First-principles data

[r2SCAN+rVV10] RbRuCl₆ in Cccm: electron density of states mass = 5.3 m_e, effective density of conduction states at 300 K = 3e+20 per cm³, distance to the next conduction band of its spin = 0.00 eV, hole mass = 3.2 m_e, hole density of states mass = 7.2 m_e, effective density of valence states at 300 K = 4.8e+20 per cm³
[r²SCAN] ScMn₂Pt₃ in C2/m: calculated band gap with spin-orbit coupling = 0.00 eV
[r²SCAN] Mn₃FeS₆ in R3̄: log moment slope with log volume = 0.53, hydrostatic bulk modulus = 55.3 GPa
[r²SCAN] Sc2W4Si5 in Ibam: interband ε2 (3 eV) = 18, interband ε2 (5 eV) = 12
[HSE] Tl₃NdEr₂S₆ in C2/m (remark: 4f levels left out): calculated band gap = 2.11 eV
[r²SCAN] Rb3Na(BO3)2 in P-3m1: electron density of states mass = 20 m_e, effective density of conduction states at 300 K = 2.2e+21 per cm³, distance to the next conduction band of its spin = 0.00 eV, hole mass = 5.0 m_e, hole density of states mass = 8.3 m_e, effective density of valence states at 300 K = 6e+20 per cm³
[r²SCAN] Pd₂GaAs in P2₁/c: states at the Fermi level per eV per atom of its element (Pd 4d) = 0.18, states at the Fermi level per eV per atom of its element (Ga 4s) = 0.064, states at the Fermi level per eV per atom of its element (Ga 4p) = 0.18, states at the Fermi level per eV per atom of its element (As 4s) = 0.054, states at the Fermi level per eV per atom of its element (As 4p) = 0.32
[r²SCAN] CoPt₂Cu in Cmmm: nearest neighbours (Co–Pt) = 2.65 Å, nearest neighbours (Pt–Cu) = 2.65 Å
[r²SCAN] ScHfPd₂Al₄ in Amm2: resistivity times mean free path along worst axis = 101 ×10⁻¹⁶ Ω m²
[r²SCAN] Y₄Ga₁₂Ge in Im3̄m: electrons per atom (filled shells, Y 4d) = 2.2, band centre from the Fermi level (filled shells, Y 4d) = -2.64 eV, electrons per atom (filled shells, Ga 4s) = 1.1, band centre from the Fermi level (filled shells, Ga 4s) = -6.21 eV, electrons per atom (filled shells, Ga 4p) = 2.0, band centre from the Fermi level (filled shells, Ga 4p) = -3.60 eV
[r²SCAN] ScZrRuPd in F4̄3m: colour CIELAB (L*) = 74, colour CIELAB (a*) = 0.00, colour CIELAB (b*) = 4, colour CIELAB (C*) = 4
[r2SCAN+rVV10] K₄Ag₃Br₁₀ in I4/mmm: nearest neighbours (Ag–Br) = 2.64 Å, nearest neighbours (K–Br) = 3.22 Å
[r2SCAN shifted to the HSE06 gap] SrCaFe₂As₂F₂ in P4mm: calculated onset above band gap = 0.00 eV, onset of direct absorption at 10 per μm = 1.67 eV, direct absorption at 589 nm = 7.5 per μm, efficiency of an ideal solar cell 0.5 μm thick by direct absorption = 32.5 %
[r2SCAN+rVV10] RbAg₂NbSe₄ in Ama2: electrons per atom (filled shells, Rb 4p) = 6.0, band centre from the valence band top (filled shells, Rb 4p) = -11.05 eV, electrons per atom (filled shells, Ag 4d) = 9.7, band centre from the valence band top (filled shells, Ag 4d) = -3.88 eV, electrons per atom (filled shells, Nb 4d) = 4.1, electrons per atom (filled shells, Se 4p) = 4.6
[r²SCAN] Tl₂TiCl₂F₄ in C2/m: nearest neighbours (Ti–F) = 1.85 Å, nearest neighbours (Ti–Cl) = 2.42 Å, nearest neighbours (Tl–F) = 2.94 Å
[HSE] Rb3CaPb2F9 in P-3m1: calculated least direct gap = 5.27 eV, calculated band gap with spin-orbit coupling = 4.47 eV, calculated least direct gap with spin-orbit coupling = 4.47 eV
[r²SCAN] Ba₆Mn₅OS₁₅ in C222₁: volume = 22.5 Å³/atom
[r2SCAN shifted to the HSE06 gap] KCaP₃O₉ in Pnma: refractive index at long wavelengths = 1.49, electronic permittivity = 2.23, refractive index at 589 nm = 1.50, birefringence at long wavelengths = 0.022, birefringence at 589 nm = 0.022, Abbe number = 79
[r²SCAN] RbPaF₆ in Cmme: r2SCAN gap without the coupling = 4.59 eV
[r²SCAN] Ti3Ir2Ga3 in P-62m, 193Ir Mössbauer spectrum: isomer shift against Ir metal (Ir) = 1.75 mm/s
[r²SCAN] VNiPt₂ in Pmmn: volume = 13.4 Å³/atom
[HSE] Na₂AgIrF₈ in P2/m: calculated band gap = 1.76 eV
[r²SCAN] Th7Ni3 in P63mc: mean interband ε2 from 800 to 2500 nm = 87
[r2SCAN+rVV10] RbTl₂U₃Se₈ in Cm: mean Bader charge (Rb) = 0.82 e, mean Bader charge (Tl) = 0.54 e, mean Bader charge (U) = 1.99 e, mean Bader charge (Se) = -0.99 e
[r²SCAN] TbAl₄ in Imma: mean Bader basin volume (Tb) = 17.9 Å³, mean Bader basin volume (Al) = 19.1 Å³
[r2SCAN+rVV10] C₂₀H₁₆Cl₂O₄S₂ in P1̄: electrons per atom (filled shells, S 3p) = 1.8, band centre from the valence band top (filled shells, S 3p) = -6.87 eV, electrons per atom (filled shells, Cl 3p) = 5.1, band centre from the valence band top (filled shells, Cl 3p) = -2.85 eV
[r²SCAN] Nb₂Ru₃Sn in Cmmm: states at Fermi level with spin-orbit coupling = 0.88 per eV per atom
[GW (G₀W₀@r2SCAN)] shimazakiite-4O (calcium pyroborate): calculated band gap = 7.83 eV
[r²SCAN] NbMnFeSn in F4̄3m: volume = 15.5 Å³/atom
[r²SCAN] Ni₂RuIr in I4̄m2: shear modulus = 149 GPa, Young's modulus = 384 GPa, Poisson ratio = 0.29, density = 14 g/cm³, hydrostatic bulk modulus = 298 GPa, universal anisotropy index = 0.73
[r²SCAN] Ti₂Co₄Ga₃ in P3̄m1: nearest neighbours (Co–Co) = 2.36 Å, nearest neighbours (Co–Ga) = 2.40 Å, nearest neighbours (Ti–Co) = 2.45 Å
[r2SCAN+U] Tl-1212 TlSr₂YCu₂O₇: formation energy = -2.17 eV/atom